{"formula": "TcAlGe", "sg": "I4/mmm, no. 139", "xc": "r2SCAN meta-GGA", "computed bandgap energy [eV]": 0.0}
{"formula": "Ac2HgS4", "sg": "I-42d, no. 122", "xc": "r2SCAN meta-GGA", "mean atomic volume [Å3/atom]": 31}
{"formula": "Sc3Zr2Sb3", "sg": "P63/mcm, no. 193", "case": "(0001) facet", "xc": "RPBE", "DFT-RPBE adsorption energy E_ads of O [eV]": -2.82}
{"formula": "Ta2Nb2Ru", "sg": "I4/mmm, no. 139", "xc": "r2SCAN meta-GGA", "bulk elastic modulus [GPa]": 219}
{"formula": "ZnBeSi2N4", "sg": "Pc, no. 7", "xc": "optB86b-vdW", "formation energy [eV per atom]": -1.1}
{"formula": "PdPt31S32", "sg": "Immm, no. 71", "case": "(101) facet", "xc": "r2SCAN meta-GGA", "remark": "may be polar", "γ_surf [J/m^2]": 1.1}
{"formula": "PbY2Te4", "sg": "C2/m, no. 12", "xc": "HSE06 hybrid DFT", "computed smallest direct gap [eV]": 2.00, "computed band gap including spin-orbit coupling [eV]": 1.70}
{"formula": "Ti5VRh6", "sg": "Immm", "case": "(123) surface", "xc": "DFT-LDA", "E_vac − EF [eV]": 4.6}